With MACE-MPA-0 (machine-learned potential), we obtain for GaAlBi<sub>2</sub> (P3m1, No. 156) a formation enthalpy of 0.04 eV/atom.